{"compound": "Na3AsSe4", "space_group": "P-421c", "method": "PBE", "lattice constant a [angstrom]": 7.431, "unit-cell edge length c [angstrom]": 7.476, "ρ [g/cm3]": 3.699, "mean nearest-neighbour distance [angstrom]": 2.614}
{"compound": "CdHg3Zn2Te6", "space_group": "P3m1", "method": "SevenNet-l3i5 (machine-learned potential)", "C44 [GPa]": 11.53, "Poisson's ratio νH in the Hill approximation": 0.342, "longitudinal sound velocity vl (polycrystalline) [km s⁻¹]": 2.856, "S-wave velocity of the polycrystalline material [km s⁻¹]": 1.400, "ΘD (elastic) [K]": 144.0}
{"compound": "orthorhombic Al7 Cu4 Ni1 Sm1", "space_group": "Imm2", "method": "PBE", "V/N [Å³ per atom]": 15.0}
{"compound": "tetragonal Al2 Ir1 Rh1", "space_group": "P4/mmm", "method": "PET-OMat-S (machine-learned potential)", "C44 [GPa]": 115.9, "Poisson's ratio νH in the Hill approximation": 0.299, "longitudinal sound velocity vl (polycrystalline) [km s⁻¹]": 5.630, "S-wave velocity of the polycrystalline material [km s⁻¹]": 3.015, "ΘD (elastic) [K]": 419.9}